DFT results

1. LaMo$_{2}$Si$_{2}$C (P4/mmm): HSEsol DOS within ~0.4 eV of E$_{F}$ 0.340 states/eV per atom
2. Pt$_{2}$Cu$_{3}$Zn$_{3}$ (Pmmm): r2SCAN+SOC DOS within ~0.4 eV of E$_{F}$ 0.282 states/eV per atom
3. V$_{2}$Cr$_{2}$GaSe$_{8}$ (Imm2), neutral vacant Cr site (Va$_{Cr}$), simulation box of 26 atoms: GGA-PBEsol DOS within ~0.4 eV of E$_{F}$ 0.428 states/eV per atom, DOS spin polarization near E$_{F}$ -19.76 %, total spin moment m$_{s}$ of the cell 9.575 Bohr magnetons, largest local magnetic moment (spin contribution) 2.450 Bohr magnetons
4. La$_{3}$Co$_{2}$In$_{4}$ (P3): HSE DOS within ~0.4 eV of E$_{F}$ 0.543 states/eV per atom
5. Sr$_{4}$GaSi$_{3}$ (Pmm2): r2SCAN+rVV10 (remark: doubtful: the average over energy may be far from the value at the Fermi level itself, and can even change the other way) DOS within ~0.4 eV of E$_{F}$ 0.332 states/eV per atom
6. YbCu2 (P63/mmc), Au substituting for Cu (site 2 of 2), 12.5% Au: GGA-PBEsol (remark: doubtful: the average over energy may be far from the value at the Fermi level itself, and can even change the other way) DOS within ~0.4 eV of E$_{F}$ 2.967 states/eV per atom
7. A15 Cr$_{3}$Rh (Pm-3n): HSE12 DOS within ~0.4 eV of E$_{F}$ 0.727 states/eV per atom
8. Ta3MoZn8 (P3m1), Cu substituting for Zn (site 1 of 4), 1 in 24: HISS DOS within ~0.4 eV of E$_{F}$ 0.270 states/eV per atom
9. Ta$_{5}$WMo$_{6}$ (Immm): HSE DOS within ~0.4 eV of E$_{F}$ 0.519 states/eV per atom
10. LuPt$_{5}$As (P4/mmm): WC DOS within ~0.4 eV of E$_{F}$ 0.267 states/eV per atom
11. L12 TiRh$_{3}$: DFT-LDA DOS within ~0.4 eV of E$_{F}$ 0.872 states/eV per atom
12. Sn$_{2}$Ge$_{5}$C (Pm), neutral Sn self-interstitial (Sn$_{i}$), simulation box of 32 atoms: GGA-PBEsol DOS within ~0.4 eV of E$_{F}$ 0.258 states/eV per atom
13. Sc$_{5}$As$_{3}$ (P6$_{3}$/mcm): r²SCAN DOS within ~0.4 eV of E$_{F}$ 0.707 states/eV per atom
14. Pd$_{5}$Au (C2/m), neutral C interstitial (C$_{i}$), simulation box of 36 atoms: r2SCAN+SOC DOS within ~0.4 eV of E$_{F}$ 1.277 states/eV per atom
15. TaWS$_{2}$Se$_{2}$ (P3m1), neutral S-on-W antisite (SW), simulation box of 24 atoms: MS-B86bl DOS within ~0.4 eV of E$_{F}$ 0.517 states/eV per atom
16. Cu$_{2}$Ge (P4/nmm): r²SCAN DOS within ~0.4 eV of E$_{F}$ 0.319 states/eV per atom
17. ThCr2Si2-type GdIr$_{2}$Si$_{2}$, Zn-for-Si substitution (ZnSi), 1 in every 10 substituted: HSE (remark: not the ground state) DOS within ~0.4 eV of E$_{F}$ 0.240 states/eV per atom, DOS spin polarization near E$_{F}$ 0.09 %, total spin moment m$_{s}$ of the cell 35.22 Bohr magnetons, largest local magnetic moment (spin contribution) 7.078 Bohr magnetons
18. Zr$_{3}$Pt$_{3}$ZnGa$_{2}$ (Amm2): r²SCAN DOS within ~0.4 eV of E$_{F}$ 0.425 states/eV per atom
19. SrAgZnSi$_{2}$ (I-4m2): HSE DOS within ~0.4 eV of E$_{F}$ 0.188 states/eV per atom
20. Y$_{6}$Se$_{2}$S$_{3}$ (P-1), neutral vacant Y site (VY) (next to 3 S and 3 Se), simulation box of 33 atoms: DFT-LDA DOS within ~0.4 eV of E$_{F}$ 0.595 states/eV per atom
21. Sc$_{4}$NS (C2/m), P-for-S substitution (PS), 1 in every 6 substituted: r2SCAN+SOC DOS within ~0.4 eV of E$_{F}$ 0.621 states/eV per atom
22. MgPd$_{2}$Au$_{5}$ (Pbam): TASK DOS within ~0.4 eV of E$_{F}$ 0.233 states/eV per atom
23. Fe$_{6}$B$_{2}$Si (Immm), neutral Si-on-B antisite (SiB) (9-fold site), simulation box of 36 atoms: HSE DOS within ~0.4 eV of E$_{F}$ 0.360 states/eV per atom, DOS spin polarization near E$_{F}$ -34.48 %, total spin moment m$_{s}$ of the cell 58.42 Bohr magnetons, largest local magnetic moment (spin contribution) 2.753 Bohr magnetons
24. CaNiAsN (P4/nmm): r2SCAN+SOC DOS within ~0.4 eV of E$_{F}$ 0.364 states/eV per atom